formula, case, theory, remark, result
"layered hexagonal phase of GaN with a scandium cation fraction of 8.33%, constrained to stay flat", "clamped to the wurtzite phase's (0001) plane at +2% biaxial strain, one quasi-random Ga44Sc4N48 cell", DFT (LDA), not checked against measurements, a-axis length 3.244 Å; lattice constant c 4.779 Å
polar orthorhombic HfO2 (space group 29) with cation-site Gd at 12.5% and compensating O vacancies on 3.12% of the O sublattice, "stress-free, one quasi-random Hf28Gd4O62 cell", DFT (LDA), not checked against measurements, a-axis length 5.198 Å; lattice constant b 5.024 Å; lattice constant c 5.071 Å
wurtzite GaN with La on 16.7% of the cation sites, "(0001) film at +2% biaxial strain, one quasi-random Ga40La8N48 cell", DFT-r2SCAN, not checked against measurements, a-axis length 3.388 Å; lattice constant c 5.271 Å
wurtzite AlN with 16.7% Ca and 16.7% Ti on the cation sublattice, "stress-free, one quasi-random Al32Ca8Ti8N48 cell", DFT-r2SCAN, not checked against measurements, a-axis length 3.254 Å; lattice constant c 5.110 Å
"layered hexagonal phase of AlN with a gadolinium cation fraction of 16.7%, constrained to stay flat", "clamped to the wurtzite phase's (0001) plane at -2% biaxial strain, one quasi-random Al40Gd8N48 cell", DFT (LDA), not checked against measurements, a-axis length 3.144 Å; lattice constant c 4.969 Å
perovskite SrTiO3 with 1 La for Sr and 1 Al for Ti in 4 formula units, "lowest arrangement found, (001) film at +2% biaxial strain, space group P1, pseudocubic axes a ≤ b", r²SCAN+rVV10, not checked against measurements; for one orientation of the dopants, unit-cell dimension a 3.943 Å; lattice parameter b 3.943 Å; lattice parameter c 3.816 Å; Vf.u. 59.31 Å³; mean octahedron–anion–octahedron bond angle 170.0 °; maximum deviation of the cell angles from 90° 0.1 °
cation-deficient wurtzite AlN with 2.08% of cation sites vacant to compensate O on 6.25% of anion sites, "(0001) film at -2% biaxial strain, Al47N45O3 cell", DFT-PBEsol, not checked against measurements, a-axis length 3.052 Å; lattice constant c 5.030 Å
180° domain wall on the (010) plane of Pca2_1 Hf0.917La0.042Ta0.042O2, "with the tetragonal pattern kept and the polar layers in register, one random arrangement of 216 sites", r²SCAN+rVV10, -, a-axis lattice constant of the single-domain state 5.247 Å; lattice constant b (of a single domain) 5.047 Å; cell length c (monodomain) 5.064 Å
rutile TiO2/GeO2 (100) superlattice, "2 and 2 cation planes in turn, stress-free, space group Pmn21, the ideal rutile cell's axes", DFT (LDA), not checked against measurements, unit-cell dimension a 4.480 Å; lattice parameter b 4.473 Å; lattice parameter c 2.887 Å; Vf.u. 28.93 Å³
Hf0.5Zr0.5O2 in the polar orthorhombic Pca2_1 structure doped with Sn at 6.25% of cation sites and containing uncompensated O vacancies at 1.56% of O sites, "stress-free, one quasi-random Hf15Zr15Sn2O63 cell", r²SCAN+rVV10, not checked against measurements, a-axis length 5.264 Å; lattice constant b 5.029 Å; lattice constant c 5.073 Å
anatase-phase TiO2 with 2 Ti replaced by Al and 2 O replaced by Cl in a cell of 8 formula units, "lowest arrangement found, stress-free, space group P-1, the ideal anatase cell's axes a ≤ b", DFT-PBEsol, not checked against measurements, unit-cell dimension a 3.670 Å; lattice parameter b 3.718 Å; lattice parameter c 12.028 Å; Vf.u. 40.79 Å³; maximum deviation of the cell angles from 90° 6.1 °
"layered hexagonal phase of ZnO with a magnesium cation fraction of 50%, constrained to stay flat", "stress-free, one quasi-random Zn24Mg24O48 cell", r²SCAN+rVV10, not checked against measurements, a-axis length 3.453 Å; lattice constant c 4.285 Å
"Zr-doped o-HfO2 (Pca2₁) at 50% of the cation sites, with the dopants layered in successive adjacent cation planes perpendicular to b", "stress-free, Hf16Zr16O64 cell", DFT-PBEsol, -, a-axis length 5.242 Å; lattice constant b 5.035 Å; lattice constant c 5.056 Å
B-substituted wurtzite Al0.67Sc0.33N (16.7% cation-site substitution), "(0001) film at +2% biaxial strain, one quasi-random Al24Sc16B8N48 cell", r²SCAN+rVV10, not checked against measurements, a-axis length 3.282 Å; lattice constant c 4.749 Å
zb-AlN:Sc with Sc on 29.2% of cation sites, "stress-free, one quasi-random Al34Sc14N48 cell", DFT (LDA), -, a-axis length 4.477 Å
polar orthorhombic (Pca21) ZrO2 with La on 6.25% of the cation sites and Ta on 6.25% of the cation sites, "(001) film at 0% biaxial strain, one quasi-random Zr28La2Ta2O64 cell", r²SCAN+rVV10, not checked against measurements, a-axis length 5.290 Å; lattice constant b 5.097 Å; lattice constant c 5.116 Å